{"formula": "trigonal Ni3Ba2", "sg": "P-3m1", "xc": "r2SCAN+SOC", "MAE density [MJ/m³]": 0.023, "magneto-crystalline anisotropy energy E_MCA [meV per magnetic atom]": 0.0064}
{"formula": "Mn2ZnC", "sg": "P63/mmc", "xc": "r2SCAN+SOC", "MAE density [MJ/m³]": 0.39, "magneto-crystalline anisotropy energy E_MCA [meV per magnetic atom]": 0.056}
{"formula": "rhombohedral Co8ZrSc3", "sg": "R3m", "xc": "r2SCAN+SOC", "MAE density [MJ/m³]": -0.0093, "magneto-crystalline anisotropy energy E_MCA [meV per magnetic atom]": -0.0012}
{"formula": "tetragonal VCs2F4", "sg": "I4/mmm", "xc": "r2SCAN+SOC", "MAE density [MJ/m³]": 0.019, "magneto-crystalline anisotropy energy E_MCA [meV per magnetic atom]": 0.016}
{"formula": "tetragonal AlCoFe2", "sg": "P4mm", "xc": "r2SCAN+SOC", "MAE density [MJ/m³]": -1.00, "magneto-crystalline anisotropy energy E_MCA [meV per magnetic atom]": -0.098}
{"formula": "tetragonal Al4FeMn", "sg": "P4/mmm", "xc": "r2SCAN+SOC", "MAE density [MJ/m³]": -0.47, "magneto-crystalline anisotropy energy E_MCA [meV per magnetic atom]": -0.12}
{"formula": "Fe14CoNi", "sg": "Cmmm", "xc": "r2SCAN+SOC", "MAE density [MJ/m³]": 0.046, "magneto-crystalline anisotropy energy E_MCA [meV per magnetic atom]": 0.0034}
{"formula": "K2PbMnBr6", "sg": "R-3", "xc": "r2SCAN+SOC", "MAE density [MJ/m³]": 0.0042, "magneto-crystalline anisotropy energy E_MCA [meV per magnetic atom]": 0.0086}
{"formula": "monoclinic AgMnSe2O8", "sg": "C2/m", "xc": "r2SCAN+SOC", "MAE density [MJ/m³]": 0.064, "magneto-crystalline anisotropy energy E_MCA [meV per magnetic atom]": 0.064}
{"formula": "rhombohedral Sc2FeBiO6", "sg": "R3", "xc": "r2SCAN+SOC", "MAE density [MJ/m³]": 0.068, "magneto-crystalline anisotropy energy E_MCA [meV per magnetic atom]": 0.052}
{"formula": "V4ZnC2Sb", "sg": "P-6m2", "xc": "r2SCAN+SOC", "MAE density [MJ/m³]": 0.0011, "magneto-crystalline anisotropy energy E_MCA [meV per magnetic atom]": 0.0002}
{"formula": "triclinic PtRuNi3", "sg": "P-1", "xc": "r2SCAN+SOC", "MAE density [MJ/m³]": 1.70, "magneto-crystalline anisotropy energy E_MCA [meV per magnetic atom]": 0.16, "magnetic anisotropy field HK [T]": 6.4, "magnetic hardness parameter √(K/(μ₀M_s²))": 2.20, "theoretical maximum energy product [kJ/m³]": 88}
{"formula": "tetragonal AuVTi2C", "sg": "P4/mmm", "xc": "r2SCAN+SOC", "MAE density [MJ/m³]": 0.50, "magneto-crystalline anisotropy energy E_MCA [meV per magnetic atom]": 0.22}
{"formula": "monoclinic Pt2Ni5", "sg": "C2/c", "xc": "r2SCAN+SOC", "MAE density [MJ/m³]": 1.96, "magneto-crystalline anisotropy energy E_MCA [meV per magnetic atom]": 0.21, "magnetic anisotropy field HK [T]": 7.6, "magnetic hardness parameter √(K/(μ₀M_s²))": 2.43, "theoretical maximum energy product [kJ/m³]": 83}
{"formula": "tetragonal Sn4NiFe", "sg": "P4/mcc", "xc": "r2SCAN+SOC", "MAE density [MJ/m³]": -0.20, "magneto-crystalline anisotropy energy E_MCA [meV per magnetic atom]": -0.14}
{"formula": "tetragonal InMnSc2C", "sg": "P4/mmm", "xc": "r2SCAN+SOC", "MAE density [MJ/m³]": -0.32, "magneto-crystalline anisotropy energy E_MCA [meV per magnetic atom]": -0.17}
{"formula": "monoclinic Pd8Fe2V", "sg": "C2/m", "xc": "r2SCAN+SOC", "MAE density [MJ/m³]": 0.27, "magneto-crystalline anisotropy energy E_MCA [meV per magnetic atom]": 0.091, "magnetic anisotropy field HK [T]": 1.6, "magnetic hardness parameter √(K/(μ₀M_s²))": 1.37, "theoretical maximum energy product [kJ/m³]": 36}
{"formula": "orthorhombic Co4Mn3Ge6", "sg": "Cmm2", "xc": "r2SCAN+SOC", "MAE density [MJ/m³]": 0.37, "magneto-crystalline anisotropy energy E_MCA [meV per magnetic atom]": 0.10, "magnetic anisotropy field HK [T]": 1.3, "magnetic hardness parameter √(K/(μ₀M_s²))": 0.97, "theoretical maximum energy product [kJ/m³]": 98}
{"formula": "tetragonal InNiCo2C", "sg": "P4/mmm", "xc": "r2SCAN+SOC", "MAE density [MJ/m³]": -0.78, "magneto-crystalline anisotropy energy E_MCA [meV per magnetic atom]": -0.14}
{"formula": "orthorhombic Co5Fe3", "sg": "Imm2", "xc": "r2SCAN+SOC", "MAE density [MJ/m³]": 0.013, "magneto-crystalline anisotropy energy E_MCA [meV per magnetic atom]": 0.0009}
{"formula": "Y2FeAu", "sg": "P4/mmm", "xc": "r2SCAN+SOC", "MAE density [MJ/m³]": -0.59, "magneto-crystalline anisotropy energy E_MCA [meV per magnetic atom]": -0.33}
{"formula": "orthorhombic Fe3Si", "sg": "Immm", "xc": "r2SCAN+SOC", "MAE density [MJ/m³]": 0.11, "magneto-crystalline anisotropy energy E_MCA [meV per magnetic atom]": 0.010, "magnetic anisotropy field HK [T]": 0.15, "magnetic hardness parameter √(K/(μ₀M_s²))": 0.20, "theoretical maximum energy product [kJ/m³]": 201, "measured": "Fe3Si (D0_3 (AlFe3 type), Fm-3m): magnetic anisotropy constant 0.0108 MJ/m³ (0 K)"}
{"formula": "CrNi9In2", "sg": "P4/mmm", "xc": "r2SCAN+SOC", "MAE density [MJ/m³]": -0.034, "magneto-crystalline anisotropy energy E_MCA [meV per magnetic atom]": -0.031}
{"formula": "hexagonal Pt3Mn", "sg": "P6_3/mmc", "xc": "r2SCAN+SOC", "MAE density [MJ/m³]": 1.39, "magneto-crystalline anisotropy energy E_MCA [meV per magnetic atom]": 0.52, "magnetic anisotropy field HK [T]": 4.2, "magnetic hardness parameter √(K/(μ₀M_s²))": 1.58, "theoretical maximum energy product [kJ/m³]": 139}
{"formula": "orthorhombic MnSrF4", "sg": "Cmc2_1", "xc": "r2SCAN+SOC", "MAE density [MJ/m³]": 0.0048, "magneto-crystalline anisotropy energy E_MCA [meV per magnetic atom]": 0.0026}
{"formula": "orthorhombic Ga2MnY", "sg": "Cmcm", "xc": "r2SCAN+SOC", "MAE density [MJ/m³]": 0.27}
{"formula": "CrSbSe2", "sg": "R-3m", "xc": "r2SCAN+SOC", "MAE density [MJ/m³]": -0.028, "magneto-crystalline anisotropy energy E_MCA [meV per magnetic atom]": -0.017}
{"formula": "monoclinic Ti2MgS4", "sg": "C2/m", "xc": "r2SCAN+SOC", "MAE density [MJ/m³]": 0.045, "magneto-crystalline anisotropy energy E_MCA [meV per magnetic atom]": 0.018}
{"formula": "tetragonal ZnIrNi6", "sg": "P4/mmm", "xc": "r2SCAN+SOC", "MAE density [MJ/m³]": 5.30, "magneto-crystalline anisotropy energy E_MCA [meV per magnetic atom]": 0.43, "magnetic anisotropy field HK [T]": 21, "magnetic hardness parameter √(K/(μ₀M_s²))": 4.16, "theoretical maximum energy product [kJ/m³]": 77}
{"formula": "orthorhombic CrV14Ti", "sg": "Cmmm", "xc": "r2SCAN+SOC", "MAE density [MJ/m³]": 0.015, "magneto-crystalline anisotropy energy E_MCA [meV per magnetic atom]": 0.0050}
{"formula": "tetragonal Co2MnCr", "sg": "P4/mmm", "xc": "r2SCAN+SOC", "MAE density [MJ/m³]": -0.36, "magneto-crystalline anisotropy energy E_MCA [meV per magnetic atom]": -0.027}
{"formula": "trigonal NpMnRbO6", "sg": "P312", "xc": "r2SCAN+SOC", "MAE density [MJ/m³]": -0.14, "magneto-crystalline anisotropy energy E_MCA [meV per magnetic atom]": -0.13}